Calculated properties

DFT-LDA gives a 2D sheet of tetragonal BiOI (1L) an ionization energy of 6.50 eV.
DFT (PBEsol) predicts that the (112̄0) surface plane of LuCuS₂ (P3m1) (t_film = 3.8 Å) has an ionization energy of 5.18 eV.
PBE+D3(BJ) predicts that the (112̄0) surface plane of Al₂PAs (R3m) (t_film = 4.0 Å) has an ionization energy of 5.83 eV.
DFT (PBEsol) gives the (110) surface of CsI (Fm-3m) (10.8 Å film) an ionization energy of 5.20 eV. In experiments on CsI (Pm-3m), the ionisation energy is 6.4 eV (photoemission threshold).
DFT (PBE) gives the (110) surface plane of double perovskite Ba₂ZnMoO₆ (t_film = 8.7 Å) an ionization energy of 5.43 eV.
r2SCAN+D4 predicts that the (110) surface of MgO (Fm-3m) (10.5 Å film) has an ionization energy of 4.81 eV. Experiment gives MgO (Fm-3m) an ionisation energy of 9.1 eV (UPS).
DFT (PBE) gives the (010) surface plane of GeSiN₂O (Cc) (t_film = 11.3 Å) an ionization energy of 6.59 eV.
HSE06@PBE gives a sheet of BN (P-6m2) (4 layers) (remark: doubtful) an ionization energy of 6.68 eV.
hybrid DFT (HSE06) predicts that a 2D sheet of Hf₂Zr₂S₅Se₃ has an ionization energy of 6.36 eV.
PBE+D3(BJ) gives a sheet of ZrV2O6H2 (P-3m1) (1 layer) an ionization energy of 7.82 eV.
DFT (PBE) gives the (112̄0) surface plane of InGaAl₂P₄ (P3m1) (t_film = 7.8 Å) an ionization energy of 5.54 eV.
DFT (r2SCAN) gives the (112̄0) surface plane of CdPbSTe (R3m) (t_film = 6.3 Å) an ionization energy of 5.24 eV.
DFT (PBE) predicts that the (010) surface plane of alumotantite (AlTaO₄) (t_film = 11.3 Å) has an ionization energy of 7.04 eV.
DFT (PBE) gives the (101) surface plane of defect stannite ZnGa₂S₄ (t_film = 18.6 Å) an ionization energy of 6.27 eV.
rev-vdW-DF2 predicts that a 2D sheet of ScHO₂ (Cmc2₁) (2-layer slab) has an ionization energy of 5.47 eV.
hybrid DFT (HSE06) predicts that the (001) surface of NaSb (P21/c) (16.4 Å film) has an ionization energy of 3.82 eV.
DFT (PBEsol) gives the (100) surface plane of Sc₂AlN₃ (Cmc2₁) (t_film = 10.6 Å) an ionization energy of 2.77 eV.
r2SCAN+D3(BJ) gives a 2D sheet of As₂Te₃ (C2/m) (4-layer slab) an ionization energy of 4.82 eV.
DFT (PBE) gives a (001) film of CdO (about 12 Å thick, with Mg for the outermost Cd) an ionization energy of 4.93 eV.
HSE06+D3(BJ) gives Zn substituting for Mg in a sheet of MgI2 (1 in 12) an ionization energy of 7.12 eV.
HSE06@PBE gives the (110) surface of MgHfN2 (I-42d) (8.6 Å film) an ionization energy of 4.71 eV.
PW91 predicts that a sheet of ZrSeTe (R3m) (1 layer) (remark: doubtful) has an ionization energy of 5.59 eV.
rVV10 predicts that the (112̄0) surface plane of PbSnSSe (R3m) (t_film = 10.5 Å) has an ionization energy of 4.44 eV.
PBE+D3(BJ) predicts that a 2D sheet of hexagonal GaTe (P6₃/mmc) (1L) has an ionization energy of 5.32 eV. Measurements on GaTe (C2/m) find an ionisation energy of 4.95 eV.